Simulation summary

When Ca adatom on free-standing 1H-WS2 monolayer with a W monovacancy is calculated with HSE06+rVV10 on r2SCAN+rVV10 geometries (remark: not checked against measurements; leaving the opening costs more), the through-sheet diffusion barrier from the deepest site is 1.95 eV. When single Ru atom on suspended 1H-MoS2 monolayer with a 21.8° 5-7 tilt grain boundary having S-S bonds is calculated with rev-vdW-DF2 on r2SCAN+rVV10 geometries (remark: not checked against measurements; assumes that the spin changes freely; leaving the opening costs more), the through-sheet diffusion barrier from the deepest site is 1.40 eV.